Computed values

| formula | space group | method | remark | result |
|---|---|---|---|---|
| SrPb2Bi | P4/mmm | r2SCAN meta-GGA | - | average volume per atom 32 Å^3/atom |
| Nb2C | P-3m1 | DFT (PBEsol) | - | electronic DOS in a window of about ±0.2 eV centered on the Fermi energy 0.478 states/eV per atom |
| CSe2 | Pa-3 | MACE-MPA-0+D3(BJ) (machine-learned potential) | - | E_form 0.7 eV/atom |
| ordered NbSe0.5S1.5 | Cm | r2SCAN+D3(BJ) | doubtful: the cell and its end members may not have kept one structure | ΔE_mix vs. R3m NbSe2 and R3m NbS2 -5.108 meV per atom |
| Pb4Mg2S3Se3 | C2/m | DFT (PBEsol) | doubtful | m_e* 0.21 m_0 |
| ordered Si0.1Ge0.9 | I-4m2 | r2SCAN meta-GGA | - | average volume per atom 23 Å^3/atom |
| InAuSb2 | P-4m2 | HSE06 hybrid DFT | - | electronic DOS in a window of about ±0.2 eV centered on the Fermi energy 0.395 states/eV per atom; C11 91.98 GPa; C12 33.42 GPa; C13 43.10 GPa; C33 51.93 GPa; C44 -2.59 GPa |
| LiYSe2 | R3m | DFT (PBEsol) | - | lowest optical phonon frequency at Γ (imaginary shown as negative) 112.5 cm^-1 |